hydroxylated α-Al2O3(1-102) substrate with 4.1 × 10¹⁴ terminal and 4.1 × 10¹⁴ bridging OH groups per cm², surface Al atom (bonded to 6 O; 1.7 Å below the adsorbate-free surface's top heavy atom) beside reacted HBr (split into Br (on Al) and H (on O)), adsorbed at a surface density of 0.82 × 10¹⁴ per cm²
functional: PBEsol ΔSCF on r2SCAN+rVV10 geometries
remark: its lab check passed, but had no case like this; other products may be lower
ΔBE(Al 2p3/2) vs. the substrate peak: 0.29 eV

bare AlN(10-10), surface Al atom (bonded to 3 N, and to Cl of the adsorbate; level with the adsorbate-free surface's top heavy atom; Al-N 1.79 to 1.90 Å, Al-adsorbate Cl 2.26 Å; one of 2 alike) beside the adsorbed product of the step TiCl4 → TiCl3* + Cl*, coverage 1.08 per nm²
functional: r2SCAN ΔSCF on r2SCAN+rVV10 geometries
remark: its lab check passed, but had no case like this; the product may have lower forms
ΔBE(Al 2p3/2) vs. the substrate peak: 0.37 eV
initial-state component of the Al 2p3/2 binding energy shift with respect to the substrate line: 0.27 eV
core-hole screening contribution to the Al 2p3/2 BE shift relative to the substrate signal: 0.10 eV